According to HSE06, a C atom (bonded to 1 C at 1.64 Å and 3 Si at 1.91 to 1.93 Å; 1.3 Å into the 4H-SiC from the interface at the Si face (0001) of 4H-SiC) in a stack of SiO₂ on 4H-SiC(0001) and (000-1) (model 4) (remark: one small model of the interface) has a ground-state intrinsic atomic orbital (IAO) charge on the carbon atom of -0.79 e.